Computed values

Formula & Case & Method & Remark & k$_{B}$ T² d ln k/dT for the reaction from the adsorbed state at 250 °C [eV] & log10 of the surface reaction rate constant relative to the adsorbed state, k in s⁻¹, T = 250 °C & Base-10 logarithm of the reactive sticking coefficient, 250 °C \\
\hline
a-MoO$_{3}$ with 4.1 OH/nm² (Mo native oxide model) & reaction C4H9S* + H2O → BuSH + OH* at a full inhibitor layer of butanethiol (bound by BuSH + OH* → C4H9S* + H2O; 4.1 per nm²), 1.46 nm² cell, gas at 10 Pa & transition-state theory on optB88-vdW//r²SCAN+rVV10 & r2SCAN+rVV10 missed its lab check on layers' densities and losses; an upper limit; from a constrained structure, not a true saddle; one patch of a glass that a learned potential made; with estimated vibrations & 1.27 & 2.3 & -10.1 \\
bare W(110) & reaction Hf(MeCp)2Me2 → C14H19Hf* + H* (by C-H scission; Hf(MeCp)2Me2 = dimethylbis(methylcyclopentadienyl)hafnium) at a full inhibitor layer of acetylacetone (enol) (bound by Hacac → C5H7O2* + ½ H2; 2.7 per nm²), 1.48 nm² cell, gas at 10 Pa & transition-state theory on optB88-vdW//r²SCAN+rVV10 & not checked against measurements; with estimated vibrations & 1.81 & -6.1 & -17.4 \\